DFT results

1. monoclinic Ga<sub>2</sub>O<sub>3</sub>, S-on-O substitution complexed with a Zn-on-Ga substitution (S<sub>O</sub>–Zn<sub>Ga</sub>), charge 0, spin 1/2, on the Ga site with 4 O at a mean 1.84 Å and the O site with 3 Ga at a mean 1.91 Å, about Cs symmetry, nucleus: Ga with 4 O at 1.83 to 1.88 Å, 3.21 Å from the atom with the most spin, mean of 2 alike: DD-PBE0 on HSE06 geometries (remark: this charge is never the stable one) ⁶⁹Ga quadrupole coupling constant 17.1 MHz, integrated spin magnetization in the atom's Voronoi volume 0.001 electrons